Simulation summary

When the gas-phase dissociative electron attachment e⁻ + GaEtCl → GaEt + Cl⁻ is calculated with B2GP-PLYP-D3(BJ)//ωB97X-D3(BJ) (remark: not checked against measurements), the thermochemical threshold E<sub>th</sub>(0 K) is -0.49 eV.

We ran r2SCAN-D4//ωB97X-D3(BJ) on the gas-phase electron-impact dissociative ionization e + WSCl<sub>2</sub> → WCl<sub>2</sub>⁺ + S + 2e (remark: not checked against measurements; a ground state's spin is unsure) and found that its thermochemical threshold E<sub>th</sub>(0 K) is 13.65 eV.